Calculated properties

Crystal  Symmetry  Case  experiment  Functional  Remark  Specific surface energy [J/m²]
Al1 Ga1 O3  R3c  (11$\bar{2}$0) surface, film thickness 7.3 Å  -  PET-OMAD-S (machine-learned potential)  -  1.72
rutile TiO2  P42/mnm  (100) surface, 11.5 Å film  TiO2 (rutile, P42/mnm): mean surface energy 2.2 J/m² (calorimetry)  rSCAN  doubtful: it includes the strain energy of another functional's geometry  0.96
Ga2AsSb  R3m  (11-20) surface, 8.3 Å film  -  PET-MAD-S 1.6 (machine-learned potential)  -  0.56
silver bifluoride  R$\bar{3}$m  (10$\bar{1}$0) surface, film thickness 7.8 Å  -  DFT (PBE)  -  0.26
Co1 Ni1 Si2  Pmc2$_1$  (010) surface, film thickness 5.8 Å  -  DFT (PBE)  -  2.92
iron palladium  P6$_3$/mmc  (10$\bar{1}$0) surface, film thickness 9.2 Å  -  DFT (PBEsol)  -  1.81
Cd4 La1 Na1 P4  P2/m  (100) surface, film thickness 21.0 Å  -  DFT (PBE)  doubtful: it includes the strain energy of another functional's geometry  0.41
rock-salt vanadium carbide  -  (001) surface, film thickness 18.5 Å  VC (Fm-3m): mean surface energy 1.35 J/m²  r2SCAN meta-GGA  doubtful: it includes the strain energy of another functional's geometry  1.25
Ge1 Si1 Ti1  C2/m  (100) surface, film thickness 13.7 Å  -  DFT (PBEsol)  -  1.60
Ir3 V1  I4/mmm  (100) surface, film thickness 7.6 Å  -  DFT (PBEsol)  -  3.40
Ag3Cd  P63/mmc  (0001) surface, 9.6 Å film  -  DFT (PBEsol)  -  0.90
dinickel boride  I4/mcm  (101) surface, film thickness 6.4 Å  -  DFT (PBE)  doubtful: it includes the strain energy of another functional's geometry  2.20
Ir1 Ru1  Pmmn  (001) surface, film thickness 19.0 Å  -  rev-vdW-DF2  doubtful: it includes the strain energy of another functional's geometry  4.08
C1 Cr1 N2 Nb2  Imm2  (010) surface, film thickness 8.6 Å  -  r2SCAN meta-GGA  -  1.34
B20 nickel monosilicide  -  (001) surface, film thickness 6.8 Å  -  SevenNet-l3i5 (machine-learned potential)  -  0.79
Zn5S3Se2  R3m  (11-20) surface, 5.8 Å film  -  DFT (PBEsol)  -  0.47